WHf<sub>2</sub>Te<sub>2</sub> (I4/mmm)
functional: optB88-vdW
average volume per atom: 23.7 Å³/atom

layered LiRhO2 (R-3m)
functional: DFT (r2SCAN)
volumetric mass density: 6.27 g/cm3
energy above the convex hull of competing phases: -15 meV atom⁻¹
atomisation energy per atom: 4.60 eV atom⁻¹

W<sub>2</sub>ZrO<sub>8</sub> (P-3m1), wavelength: 193, thickness: 1200, diameter: 40, bias: 3, gap: HSE06, bands: semilocal
functional: HSE06, with r²SCAN's spin-orbit correction
calculated band gap energy E<sub>g</sub> of the photodiode material: 4.94 eV

Rh3IrP4Te4 (R3), temperature: 600, bands: hse06, doping: 21
functional: r²SCAN's bands fitted to HSE06's (with spin-orbit coupling)
band gap (+) or band overlap (−) of the band structure used, in HSE06 with SOC: 1.19 eV

La2BiO2 (I4/mmm)
functional: r²SCAN+rVV10
average volume per atom: 23.3 Å³/atom

AlInCu<sub>2</sub>Se<sub>3</sub>S (P1)
functional: DFT (r2SCAN)
lattice thermal conductivity along the most conductive direction at room temperature (BTE, r2SCAN): 5.22 W m-1 K-1

AlBe<sub>2</sub>LiGe<sub>4</sub>S<sub>8</sub>Cl<sub>8</sub> (C2)
functional: DFT (r2SCAN)
G-modulus: 8 GPa
Young's modulus: 18 GPa

GaBeBO<sub>4</sub> (R3)
functional: DFT (r2SCAN)
net spin moment: 0.00 μ_B/atom

InGaAs2 (I-42d), temperature: 300, bands: hse06, carriers: holes, doping: 19
functional: r²SCAN's bands fitted to HSE06's (without spin-orbit coupling)
HSE06 band gap of the band structure used: 0.87 eV

ScBC (0001) surface (P6<sub>3</sub>/mmc)
functional: DFT (r2SCAN)
E<sub>surf</sub>: 2.35 J m-2

MgGa2SiN4 (I-42m)
functional: DFT (r2SCAN)
r2SCAN phonon thermal conductivity in the a direction at room temperature from Boltzmann transport theory: 88.98 W m-1 K-1
lattice contribution to the thermal conductivity along b at room temperature (Boltzmann transport, r2SCAN meta-GGA): 88.98 W m-1 K-1
r2SCAN BTE lattice thermal conductivity along c at room temperature: 80.96 W m-1 K-1
κ-weighted median phonon MFP (r2SCAN, BTE, 300 K): 296.9 nm
average lattice thermal conductivity κ<sub>L</sub> at room temperature without isotope scattering (Boltzmann transport equation, r2SCAN): 92.22 W m-1 K-1
Γ<sub>4ph</sub>/Γ<sub>total</sub> of heat-carrying phonons at room temperature (r2SCAN, BTE): 2.0 %

Be<sub>2</sub>PH (Pm)
functional: r²SCAN+rVV10
average volume per atom: 11.0 Å³/atom